HSE06 on r2SCAN geometries run on amorphous InGaZnO4, O atom (bonded to 2 In and 1 Zn; to 2 In and 2 Zn without the defect; 2.70 Å from the defect) at an O vacancy holding one H (charge -1; as H on metal; the missing O was bonded to 1 In, 1 Ga and 2 Zn; nearest metals Zn at 1.9 Å, Zn at 2.1 Å, In at 2.7 Å, Ga at 2.7 Å and Zn at 3.1 Å) (remark: such values missed their lab check; a learned potential made the glass; metals trap two of the electrons, and in HSE06 such forms are almost never as stable as charge +1) finished: quadrupole coupling C_Q of ¹⁷O = 4.48 MHz